Computed values

With PBEsol+SOC, we obtain for neutral V_Cr in tetragonal CrCuAl2 (P4/mmm) (32-atom cell) an electronic density of states near the Fermi level (within about 0.4 eV) of 0.540 states/eV per atom, a total spin magnetic moment of the cell of 11.2 μB, a largest atomic spin magnetic moment of 2.056 μB and a largest absolute orbital contribution to an atom's magnetic moment of 0.012 μB.
With DFT-PBEsol, we obtain for Nb-site vanadium in tetragonal NbMo7 (P4/mmm) (1 in 4) an electronic density of states near the Fermi level (within about 0.4 eV) of 0.552 states/eV per atom.